According to DFT (PBEsol), rhombohedral CdGa₄P₄Se (R3m) (shear strain of +1.8% between the [11̄00] and [112̄0] directions) has an energy relative to the unstrained cell of 1.006 meV/atom and a shear stress of 0.836 GPa.
According to TASK, rhombohedral Cu₃NbS₃Se (R3m) has a hole mass (harmonic mean over directions) of 0.794 m_e.
According to PBEsol+D3, rhombohedral GaAl₃P₂As₂ (R3m) has an energy of formation of -0.46 eV per atom.
According to hybrid DFT (HSE06), monoclinic Li₃SiF₇ (Cm) has a computed band gap of 9.42 eV.
According to DFT (PBEsol), A7 antimony (+1% equibiaxial strain in (112̄0), other strain components zero) has a lowest optical phonon at the zone centre (negative if imaginary) of 93.08 cm⁻¹.
According to hybrid DFT (HSE06), tetragonal RbBe₄As₃ (P4/mmm) (cell parameters taken from KBe₄As₃) has a computed smallest direct gap of 1.441 eV.
According to DFT (r2SCAN), tetragonal Ta₂V₂GeSi (P4mm) has a volume of 14.8 Å³ per atom.
According to DFT-LDA, tetragonal CdSiN₂ (I4̄2d) (+2.4% isotropic strain within the (001) plane) (remark: without LO-TO splitting) has a top optical phonon of 898 cm⁻¹.
According to hybrid DFT (HSE06), trigonal MgTlO₆I (P312) (pressurized to 4 GPa) (remark: without LO-TO splitting) has a top optical phonon of 765 cm⁻¹.
At the DFT (r2SCAN) level, CuInSe2 (P-4m2) (-3% biaxial strain in the (001) plane) shows a lattice constant a of 4.002 Å, a lattice constant c of 6.000 Å, a density of 5.810 g/cm³, a mean distance to the nearest neighbour of 2.455 Å, a shortest distance from Se to its first shell of neighbours of 2.406 Å and a longest distance from Se to its first shell of neighbours of 2.602 Å. In experiments on unstrained CuInSe2 (chalcopyrite, I-42d), the density is 5.77 g/cm³.
At the DFT-LDA level, Pb7SnS8 (Fm-3m) shows a volume of 24.3 Å³ per atom.
At the PET-MAD-S 1.6 (machine-learned potential) level, SrAu2PdGe (Imm2) (remark: doubtful: it relaxed to a cell whose proportions differ from the given one's by over 8%) shows a shear modulus (Hill average) of 9.95 GPa, a Young's modulus (Hill average) of 28.73 GPa, a Poisson's ratio (Hill average) of 0.444, a longitudinal speed of sound in a polycrystal of 3.094 km/s, a transverse speed of sound in a polycrystal of 0.985 km/s and an elastic Debye temperature of 120.3 K.